Computed values

crystal	case	theory	lowest zone-center optical phonon frequency (negative if imaginary) [cm^-1]
sinoite (Si2N2O)	at 4 GPa	DFT (PBEsol)	197.2